bare (100) face of TiN vs. amorphous SiO2 with 4.1 OH per nm², initial uptake of MoOF4 after the inhibitor butanethiol (100 Pa; a full layer wherever it stays), partial pressure of the precursor: 10 Pa; transition-state theory on optB88-vdW//r²SCAN+rVV10 (no better than guessing on published processes) (remark: r2SCAN+rVV10 missed its lab check on sticking probabilities; first steps on ideal surfaces, not a film's selectivity; one patch of a glass that a learned potential made; the limits are for a further step that takes 1 s or no time; the slab has a lower form; this approach missed its lab check on selectivity; uptake on TiN(100) is rough); lower end of the estimated range of log10 of the TiN(100) versus SiO2 uptake-rate ratio at 550 °C -9.0; upper bound on log10(r_TiN(100)/r_SiO2) at 550 °C -7.1